| compound | space group | case | functional | remark | result | experimental value |
|---|---|---|---|---|---|---|
| LaYO₃ | P3̄m1, trigonal | superlattice with a 2 + 2 repeat | DFT (PBE) | doubtful | static dielectric constant κ 28.0 | LaYO3 (Pnma): static permittivity = 29 (film, La2O3 and Y2O3 combined 1:1) |
| YLuO₃ | P3̄m1, trigonal | superlattice with a 2 + 2 repeat | DFT (PBE) | - | elastic tensor component C33 180.9 GPa; elastic tensor component C44 81.83 GPa; Poisson's ratio (Voigt–Reuss–Hill average) 0.368; longitudinal sound velocity vl (polycrystalline) 5.101 km/s; polycrystalline shear wave velocity 2.331 km/s; ΘD (elastic) 330.8 K | - |
| HfGeSi4C6 | P3m1 | 2 + 2 superlattice | PET-OMat-S (machine-learned potential) | - | heat of formation -0.05 eV/atom | - |
| In4Al2PNSb4 | P-4m2 | 1 + 1 superlattice | DFT (PBEsol) | - | average volume per atom 27.3 Å³/atom | - |
| rutile HfO₂ | - | - | DFT (PBEsol) | - | static dielectric constant κ 26.1 | HfO2 (phase not stated): static permittivity = 25 (298 K) |
| CsRbCa2Y2Te6 | Amm2 | 1 + 1 superlattice | revTPSS | - | computed bandgap 1.54 eV | - |
| MgCdZn₂Te₄ | P3m1, trigonal | superlattice with a 1 + 1 repeat | PBE+U | - | electron effective mass 0.12 m_e | - |
| TiSiC2 | P63mc | - | MACE-MPA-0+D3(BJ) (machine-learned potential) | - | average volume per atom 11.5 Å³/atom | - |